Calculated properties

gas-phase reaction ZrCl4(CO) → ZrCl4 + CO / CCSD(T)//PBE0-D3(BJ) (remark: not checked against measurements) / bond dissociation enthalpy at 298 K: 20.2 kJ mol⁻¹
formation of Mo(NH₃)* and (CH₃)₃CN* from Mo((CH₃)₃CN)(NH₃)* on the Mo/N-terminated (001) facet of β-phase Mo₂N / optB88-vdW//rev-vdW-DF2 (remark: the same calculation in rev-vdW-DF2 missed its lab check; the program warned about an electronic state; the barrier may be too low, as DFT didn't follow the whole path) / E_TS − E_IS, with the adsorbed reactant as initial state: 0.93 eV
Cu substituting for Al at the coincidence interface of Al₃Sc(111) with Ti-terminated TiN(111), lowest-energy site, one solute atom per 0.87 nm², 1:4 surface unit cell match, twist angle 0°, TiN strain -3.4% and -3.4% / DFT (r2SCAN) (remark: an idealized interface, with no sites tried inside the TiN) / closest Cu-Al separation at the solute atom: 2.76 Å / closest Cu-Sc separation at the solute atom: 2.82 Å / atomic volume of the Cu solute (Voronoi): 16.6 Å^3
the reaction AlBr2I* → AlBr2* + I* on Al3Ta(110) / non-spin-polarized r2SCAN+rVV10//rev-vdW-DF2 (remark: the same calculation in rev-vdW-DF2 missed its lab check; these minima needn't be the lowest) / forward barrier height from the neighboring reactant-side minimum to the saddle point: 0.356 eV / reverse activation barrier from the local minimum immediately after the transition state: 0.159 eV
Mo1 P1 (space group P6̄m2), Al in solid solution, element-rich limits at μ_i = μ_i(pure element) or where a vacancy formation energy reaches zero, other compounds neglected / DFT (r2SCAN) (remark: this method missed its lab check) / activation energy for P-vacancy-mediated diffusion at equilibrium under Mo-rich conditions, referenced to the most stable site: 3.76 eV / Q (V_P mechanism, equilibrium, P-rich, from the most stable site): 6.02 eV
a free-standing (110) film of 10 cation layers cut from monoclinic (P21/c) HfO2, bare / one-shot HSE06 on r2SCAN+rVV10 orbitals and geometries (remark: not checked against measurements; the k-mesh can miss a band edge) / χ (bulk CBM, two-surface average): 1.19 eV
InHBr⁻ + Br dissociation channel of isolated InHBr₂⁻ / ωB97M-V//ωB97X-D3(BJ) (remark: not checked against measurements) / dissociation energy at 0 K: 2.87 eV
Ir(111) slab with a p(2×2) array of O adatoms in threefold fcc positions (¼ monolayer), P atom (in HP; bonded to H, and to O and 2 Ir of the surface) of reacted PH3 (split into HP (on Ir and O), OH (with O from the slab, with no bond to the surface) and H (on Ir)), θ = 0.98 nm⁻² / r2SCAN ΔSCF on r2SCAN+rVV10 geometries (remark: not checked against measurements; other products may be lower) / phosphorus 2p3/2 core-electron binding energy shift (ΔCEBE) from P bonded to 3 H in gaseous PH₃, after addition of the work function of the surface without adsorbate: -0.59 eV / initial-state P 2p3/2 binding energy shift (vs. P bound to 3 H in gaseous PH₃, work function of the adsorbate-free surface added): 3.16 eV / screening contribution to the P 2p3/2 binding energy shift with respect to P bound to 3 H in gaseous PH₃, with the work function of the adsorbate-free surface added: -3.75 eV
TiSi2 (space group Fddd), randomly placed interstitial C atoms, 11.9 per 100 lattice sites / DFT-PBEsol (remark: a cell changed shape, which a film might not allow) / theoretical density: 4.18 g/cm^3 / volume dilatation referred to a perfect lattice of as many sites (uncertain by no less than 0.5 percentage points): 4.0 %
Al(CH₂CHCH₂)Cl₂ on the Al/Rh-terminated (110) surface of RhAl / r2SCAN+rVV10//rev-vdW-DF2 (remark: the same calculation in rev-vdW-DF2 missed its lab check on binding energies) / adsorption free energy in the harmonic approximation at 200 °C and 10 Pa: -1.38 eV / adsorption free energy in the harmonic approximation at 300 °C and 10 Pa: -1.08 eV / adsorption free energy in the harmonic approximation at 400 °C and 10 Pa: -0.78 eV
Al8 Mo3 (space group C2/m), 0.2 at.% excess Mo, monoclinic angle β = 101° / r2SCAN + dilute-defect thermodynamics (remark: this method missed its lab check on diffusion in compounds) / effective activation energy for diffusion via Al vacancies along the b axis at 300 °C (formation + migration): 2.39 eV / Q_eff for Al interstitial-mediated diffusion, ∥ b, 300 °C (E_f + E_m): 4.70 eV
Nb(110) with 3.3 Br per nm² on its terrace, etch step *NbBr3 + *Br → NbBr4(g) (the Nb is an adatom, and takes Br from the terrace), 1.23 nm² cell / rev-vdW-DF2//r2SCAN+rVV10 (remark: not checked against measurements; a higher saddle may lie on the way; other bonds change too) / forward activation energy: 0.53 eV / reverse activation barrier relative to the adsorbed products: 0.21 eV
overlayer of CH₃C on the N-terminated (101̄1) surface of ε-TaN, supercell area of 1.12 nm² / RPBE//rev-vdW-DF2 (remark: not checked against measurements; the surface itself rearranges; a forced packing, past saturation) / average formation energy per adsorbate at a coverage of 11.6 nm⁻², relative to gas-phase CH₄ and H₂: 3.51 eV
the reaction Al(Me-amd)(C2H5)* → Al(C2H5)* + Me-amd* on Al/Co-terminated CoAl(110), Me-amd: N,N'-dimethylacetamidinate / optB88-vdW//rev-vdW-DF2 (remark: the same calculation in rev-vdW-DF2 missed its lab check) / E_TS − E_IS, with the adsorbed reactant as initial state: 0.23 eV
gas-phase dissociative ionization e⁻ + GeH2(NHMe2) → GeH2 + HNMe2⁺ + 2 e⁻ / ωB97M-V//ωB97X-D3(BJ) (remark: not checked against measurements) / 0 K thermochemical threshold energy: 9.35 eV
Hf₀.₅Zr₀.₅O₂:(Ba,Ta) in the polar Pca2₁ phase, on 6.25% and 12.5% of cation sites respectively, stress-free, Hf₁₃Zr₁₃Ta₄Ba₂O₆₄ SQS supercell, one configuration / hybrid DFT (HSE06) / tr(ε^S)/3 (static, relative): 26.6 / long-axis (a) static dielectric constant, strain-clamped: 22.7 / constant-strain static dielectric constant, b-axis component: 29.4 / clamped static relative permittivity along the polar axis c: 27.7